Computed values

Q: What does DD-r2SCAN give for interstitial W in alpha-Al2O3 in R-3c (net spin 1 μB at charge +1 and 0 μB at charge 0)?
A: The mass-weighted structural difference ΔQ = (Σ m_i ΔR_i²)^½ between charge states +1 and 0 is 1.03 amu^½ Å and the largest atomic displacement between the +1 and 0 charge states is 0.07 Å.

Task: estimate the DD-r2SCAN result for Al_{Ti} in rutile (TiO₂) (net spin 1 μB at charge 0 and 0 μB at charge -1) (remark: depends on the cell's size).
Answer: mass-weighted structural difference ΔQ = (Σ m_i ΔR_i²)^½ between charge states 0 and -1 4.03 amu^½ Å and largest atomic displacement between the 0 and -1 charge states 0.25 Å

Q: What does DFT-HSE06 give for a Hᵢ-In_{Ga} pair in GaN (net spin 1 μB at charge 0 and 0 μB at charge -1, in a metastable form at charge 0) (remark: one charge is never the lowest (negative U); the pair isn't bound at some charges)?
A: The mass-weighted structural difference ΔQ = (Σ m_i ΔR_i²)^½ between charge states 0 and -1 is 2.02 amu^½ Å and the largest atomic displacement between the 0 and -1 charge states is 0.24 Å.

Task: estimate the DFT-r2SCAN result for Sr_{Hf} in polar orthorhombic HfO₂ in Pca2₁ (net spin 1 μB at charge -1 and 0 μB at charge -2) (remark: one charge is never the lowest (negative U)).
Answer: mass-weighted structural difference ΔQ = (Σ m_i ΔR_i²)^½ between charge states -1 and -2 3.10 amu^½ Å and largest atomic displacement between the -1 and -2 charge states 0.22 Å